First-principles data

GaN, V_{N}-Zn_{Ga} complex, charge +1, spin 1/2, about Cs symmetry, nucleus: Ga with 4 N at 1.93 to 1.98 Å, 3.07 Å from the atom with the most spin, mean of 2 alike / PBEsol on HSE06 geometries (remark: this charge is never the stable one; rough, as it's sensitive to the k-mesh; the isotropic part lacks core polarization) / isotropic hyperfine parameter a(⁶⁹Ga): 28.4 MHz / dipolar hyperfine coupling T(⁶⁹Ga) (A∥ = A_iso + 2T): 1.69 MHz
beta-Ga2O3 [C2/m], S on O's site, charge +1, spin 1/2, on the O site with 3 Ga at a mean 1.91 Å, about C1 symmetry, nucleus: Ga with 4 O at 1.82 to 1.87 Å, 2.98 Å from the atom with the most spin / hybrid DFT (HSE06) (remark: this charge is never the stable one; the isotropic part lacks core polarization) / isotropic hyperfine parameter a(⁶⁹Ga): -34.2 MHz / dipolar hyperfine coupling T(⁶⁹Ga) (A∥ = A_iso + 2T): -0.88 MHz
AsGa, Pd_{Ga} center, charge 0, spin 3/2, about Td symmetry, nucleus: Ga with 4 As at 2.45 Å, 8.01 Å from the atom with the most spin, mean of 12 alike / PBEsol on HSE06 geometries (remark: the ground state is unsure; the isotropic part lacks core polarization) / isotropic hyperfine parameter a(⁶⁹Ga): 6.51 MHz / dipolar hyperfine coupling T(⁶⁹Ga) (A∥ = A_iso + 2T): 0.66 MHz